Computed values

compound  symmetry  case  functional  remark  result  observed
O₆Si₂Ti  #5  using the Si₂GeO₆ cell parameters  RPBE  doubtful  hole mass (harmonic mean over directions) 2.232 m_e  -
ScInSiGeO7  P1  +1.2% biaxial strain in the (001) plane  DFT-PBEsol  -  hole mass (harmonic mean over directions) 2.098 m_e; energy relative to the unstrained cell 2.282 meV/atom; mean in-plane stress, positive in tension 2.443 GPa  -
gallium phosphide  -  +2% (110) biaxial strain, out-of-plane dimension fixed  PW91  -  hole mass (harmonic mean over directions) 0.166 m_e; energy relative to the unstrained cell 9.654 meV/atom; mean in-plane stress, positive in tension 3.565 GPa  unstrained GaP (zincblende, F-43m): hole mass 0.5 m_e (300 K)
ordered MoS₀.₅Se₁.₅  -  ultrathin sheet  DFT-PBE  -  hole mass (harmonic mean over directions) 0.651 m_e  -
ordered MgSe₀.₂₅Te₀.₇₅  #121  -  DFT-r2SCAN  -  hole mass (harmonic mean over directions) 0.502 m_e  -
cadmium telluride  -  uniaxial [110] strain of -2.4%  revPBE  -  hole mass (harmonic mean over directions) 0.166 m_e  unstrained CdTe (F-43m): hole mass 0.72 m_e
AgCl₆CsKSb  #129  -  DFT-PBE  doubtful  hole mass (harmonic mean over directions) 0.384 m_e  -
ordered Mg₀.₇₅Zn₀.₂₅Se  #215  -  AM05  -  hole mass (harmonic mean over directions) 0.432 m_e; shear modulus (Hill average) 18.32 GPa; Young's modulus (Hill average) 49.09 GPa; elastic constant C11 65.77 GPa; elastic constant C12 43.67 GPa  -